Calculated properties

GGA-PBEsol gives Si substituting for N in a sheet of BN (1 in 16) (remark: doubtful) a conduction band minimum below the vacuum level of 4.59 eV.
PBE+D3 gives the (010) facet of In1 Li1 Se2 (space group #33) (4.3 Å slab) (remark: doubtful: it includes the strain energy of another functional's geometry) an E_surf of 0.46 J/m^2.
MACE-MPA-0 (machine-learned potential) predicts that a neutral Sn interstitial in SnSSe (space group P-3m1) (24-atom cell, from the pure elements) (remark: doubtful: it includes the strain energy of another functional's geometry) has an E_f of 0.95 eV.
GGA-PBE gives the (001) facet of N3 Sc2 Y1 (space group #71) (19.5 Å slab) (remark: doubtful: it includes the strain energy of another functional's geometry) an E_surf of 2.83 J/m^2.
GGA-PBE predicts that ordered In0.8Ga0.2P (space group #160) (remark: doubtful: it includes the strain energy of another functional's geometry) has an E_f of -0.26 eV/atom.
HSE06@PBE predicts that a two-dimensional structure of Al1 Cl3 (space group #12) (N = 2 layers) has a theoretical direct gap Eg,dir of 6.926 eV.
r2SCAN+D3(BJ) gives a neutral V(Se) center (site 4 of 7) in ordered W0.5Mo0.5S0.25Se1.75 (space group #156) (36-atom supercell, elemental reference states) an E_f of 3.19 eV.
HSE predicts that the (10-10) facet of Al2 S3 (space group #167) (3.5 Å slab) has a theoretical E_gap of 4.08 eV. Measurements on bulk Al2 S3 (P61) find a band gap of 4.1 eV.
r²SCAN gives a neutral V(N) center (next to 3 Al, 2 Sc and 1 Y) in Al1 N3 Sc1 Y1 (space group #1) (24-atom supercell, elemental reference states) an E_f of 3.74 eV.
WC gives the (110) facet of N2 Sc1 Y1 (space group #123) (21.3 Å slab) an E_vac − EF of 2.97 eV.
GGA-PBE predicts that the (11-20) facet of NiAs-type MnSb (space group #194) (4.1 Å slab) has a net magnetization of 1.52 μ_B/atom.
DFT-LDA gives the (10-11) facet of As3 Sn4 (space group #166) (3.6 Å slab) (remark: doubtful) an electronic density of states near the Fermi level (within about 0.2 eV) of 0.366 states/eV per atom.
GGA-PBE predicts that In1 Mg5 (space group #189) (remark: doubtful) has an electronic density of states near the Fermi level (within about 0.4 eV) of 0.370 states/eV per atom.
WC predicts that the (100) facet of As1 Cu1 Si1 Zr1 (space group #129) (3.6 Å slab) (remark: doubtful: it includes the strain energy of another functional's geometry) has an E_surf of 1.74 J/m^2.
WC gives the (001) facet of Cu2 Sb1 (space group #129) (6.2 Å slab) (remark: doubtful) an electronic density of states near the Fermi level (within about 0.2 eV) of 0.352 states/eV per atom.
optB88-vdW predicts that ordered In0.4Ga0.4Al0.2P (space group #44) has a hole effective mass mh* harmonically averaged over directions of 0.216 mₑ.